DFT results

At the r²SCAN level, a sheet of CrBiS4 shows an electronic density of states near the Fermi level (within about 0.4 eV) of 0.501 states/eV per atom, a spin polarization near the Fermi level of 29.43 % and a largest on-site spin moment of 2.701 μB.
At the TASK level, anticotunnite magnesium germanide (+1.6% biaxial (001) strain at constant perpendicular cell length) shows an electronic density of states near the Fermi level (within about 0.4 eV) of 0.067 states/eV per atom.
At the DFT-LDA level, Fe₃GeMn₂ [#194] shows an electronic density of states near the Fermi level (within about 0.4 eV) of 1.189 states/eV per atom, a spin polarization near the Fermi level of 20.03 % and a largest on-site spin moment of 3.068 μB.
According to HISS, Ni₂Si₃SnSr₂ [#8] (uniaxial [100] strain of +1.5%, laterally clamped) has an electronic density of states near the Fermi level (within about 0.4 eV) of 0.295 states/eV per atom, an elastic strain energy of 1.832 meV per atom and a uniaxial stress (tension positive) of 1.991 GPa.
At the HSEsol level, Mn₃Ni₂Pt [#51] shows an electronic density of states near the Fermi level (within about 0.4 eV) of 0.263 states/eV per atom, a spin polarization near the Fermi level of -9.19 % and a largest on-site spin moment of 4.015 μB.
At the rMS-RPBEl level, Co₂Ir₁₂Ni [#87] ((001) in-plane biaxial strain of -0.8%) shows an electronic density of states near the Fermi level (within about 0.4 eV) of 0.976 states/eV per atom, a spin polarization near the Fermi level of -1.15 % and a largest on-site spin moment of 1.646 μB.
At the r²SCAN level, GeLu₃S₂ [#15] shows an electronic density of states near the Fermi level (within about 0.4 eV) of 0.237 states/eV per atom.
At the r²SCAN level, Ag₂Ni₂O₆Te [#12] shows an electronic density of states near the Fermi level (within about 0.4 eV) of 0.123 states/eV per atom, a spin polarization near the Fermi level of 63.77 % and a largest on-site spin moment of 1.616 μB.
At the r2SCAN+SOC level, PSeSiTeY₄ [#74] (ordering with C2/m symmetry, 50% of pairs unlike) shows an electronic density of states near the Fermi level (within about 0.4 eV) of 0.267 states/eV per atom.
According to SOGGA, Mo₂PtSe₈V [#10] has an electronic density of states near the Fermi level (within about 0.4 eV) of 0.578 states/eV per atom, a spin polarization near the Fermi level of 26.65 % and a largest on-site spin moment of 1.322 μB.
At the GGA-PBEsol level, V₉W₄ [#166] shows an electronic density of states near the Fermi level (within about 0.4 eV) of 0.868 states/eV per atom, a spin polarization near the Fermi level of 0.48 % and a largest on-site spin moment of 0.172 μB.
According to r²SCAN, PuPb [Cmmm] has an electronic density of states near the Fermi level (within about 0.4 eV) of 1.762 states/eV per atom, a spin polarization near the Fermi level of 82.15 % and a largest on-site spin moment of 5.548 μB.
According to rev-vdW-DF2, C₇Ge₈Si [#156] ((0001) in-plane biaxial strain of -0.8%) has an electronic density of states near the Fermi level (within about 0.4 eV) of 0.248 states/eV per atom, an elastic strain energy of 1.460 meV per atom and a mean in-plane stress σ∥ (positive = tensile) of -2.252 GPa.
At the HSE level, CoPt₆Rh₂Sc₃ [#12] shows an electronic density of states near the Fermi level (within about 0.4 eV) of 0.422 states/eV per atom, a spin polarization near the Fermi level of 4.62 % and a largest on-site spin moment of 2.502 μB.
At the r²SCAN level, Si₄TaTi [#13] ((100) in-plane biaxial strain of +1.5%) shows an electronic density of states near the Fermi level (within about 0.4 eV) of 0.285 states/eV per atom, an elastic strain energy of 7.207 meV per atom and a mean in-plane stress σ∥ (positive = tensile) of 5.232 GPa.
At the r²SCAN level, Co₂Nb [#194] (+1.6% biaxial (0001) strain at constant perpendicular cell length) shows an electronic density of states near the Fermi level (within about 0.4 eV) of 1.261 states/eV per atom, a spin polarization near the Fermi level of -14.33 % and a largest on-site spin moment of 1.691 μB.
At the optB88-vdW level, MoReS₂Te₂ [#8] (+1.2% shear, axes [001] and [010]) shows an electronic density of states near the Fermi level (within about 0.4 eV) of 0.268 states/eV per atom.
According to HSE12, Ta6CrMo5 [Immm] (+3% biaxial strain in the (010) plane) has an electronic density of states near the Fermi level (within about 0.4 eV) of 0.643 states/eV per atom.
At the v2-sregTM level, Fe₂GeSbZr₂ [#122] (spin polarization neglected) shows an electronic density of states near the Fermi level (within about 0.4 eV) of 1.504 states/eV per atom.
At the r²SCAN level, FeNi₁₄Pt [#38] (-2.25% biaxial (100) strain at constant perpendicular cell length) shows an electronic density of states near the Fermi level (within about 0.4 eV) of 1.027 states/eV per atom, a spin polarization near the Fermi level of -73.38 %, a largest on-site spin moment of 3.130 μB, an elastic strain energy of 19.81 meV per atom and a mean in-plane stress σ∥ (positive = tensile) of -13.49 GPa.
According to HSE, Cu₂Ga₂HfZr [#187] (uniaxial strain ∥ [0001]: +1%) has an electronic density of states near the Fermi level (within about 0.4 eV) of 0.510 states/eV per atom, an elastic strain energy of 0.275 meV per atom and a uniaxial stress (tension positive) of 1.087 GPa.
At the DFT-LDA level, Pt₂S₂SeTe [#1] (ordering with P1 symmetry, 50% of pairs unlike) shows an electronic density of states near the Fermi level (within about 0.4 eV) of 0.290 states/eV per atom.
According to GGA-PBEsol, CCr₅Ge₃ [#193] (uniaxial [0001] strain of -3.6%, laterally clamped) has an electronic density of states near the Fermi level (within about 0.4 eV) of 1.050 states/eV per atom, a largest on-site spin moment of 0.009 μB, a uniaxial stress (tension positive) of -10.40 GPa and a spin polarization near the Fermi level of -0.61 %.
At the HISS level, CrMnTi₂Zr₂ [#63] (remark: doubtful: it relaxed to a cell whose proportions differ from the given one's by over 8%) shows an electronic density of states near the Fermi level (within about 0.4 eV) of 0.609 states/eV per atom.